First-principles data

Within r²SCAN, vacancy-mediated migration of Nb in Ti₃SiC₂ (P6₃/mmc) (substitutional on the Si site, paired with V_Si) is found to have a Bader charge on Nb in the most stable configuration of -0.09 e, a Nb magnetic moment in the lowest-energy configuration of 0.08 μ_B, a ground-state relaxation volume of 5.5 Å3, a shortest Nb-Ti distance in the lowest-energy state of 2.70 angstrom and a shortest Nb-Si distance in the lowest-energy state of 2.86 angstrom.
Within r²SCAN, amorphous Ru₅₀Zr₅₀ with one added Nb atom (largest-void insertion with ionic relaxation, mean of the per-site values) (remark: a learned potential made the glass) is found to have a net Bader charge on Nb in the relaxed resting position of 0.46 e, a volume of the Bader basin of Nb at its resting site of 17.8 Å3, a local magnetic moment of Nb in the relaxed position of 0 μ_B and a shortest Nb–X distance (X = any atom), relaxed geometry of 2.48 angstrom.
Within r2SCAN+rVV10, single Nb atom on Se-deficient freestanding monolayer GaSe, one Se atom removed from the top surface (landing site when arriving from above) is found to have a q_Bader(Nb) of 0.87 e, a Hirshfeld-partitioned spin magnetization on Nb of 0.94 μ_B, a N↑ − N↓ of 1 μ_B, a minimum Nb–Ga separation of 2.54 angstrom and a minimum Nb–Se separation of 2.72 angstrom.
An added Nb atom in MoP (P-6m2) (having taken the site of one Mo, which it pushed off) was studied in r²SCAN, where its Nb Bader charge equals 1.29 e, its μ(Nb) equals 0 μ_B, its relaxation volume equals 28.3 Å3 and its nearest Nb–P separation equals 2.49 angstrom.
Within r2SCAN on r2SCAN+rVV10 geometries, a Nb atom (bonded to 5 O, and to O of the surface) of intact adsorbed Nb(OEt)5 on hydroxylated α-Al2O3(0001), with 15.3 bridging OH per nm² (coverage 0.73 per nm²) (remark: less sure, as electrons probably drifted into a level that the hole pulls down) is found to have a Bader charge on Nb in the core-hole state, including the charge of the hole of 2.64 e and a number of electrons gained by the adsorbate on core-hole formation from Bader analysis, which overestimates the charge transfer of 0.22.